Q: What does r2SCAN give for NiAl (CsCl structure) Σ3 (111)[11̄0] STGB containing Co substituted for Al (3.52 solute atoms/nm²)?
A: The minimum Co-Ni internuclear distance is 2.33 Å, the minimum Co-Al internuclear distance is 2.80 Å, the Bader partial charge on the Co solute is 0.13 e, the additional expansion perpendicular to the boundary plane vs. the clean boundary is -0.01 Å and the local magnetic moment on the Co solute is 1.93 Bohr magnetons.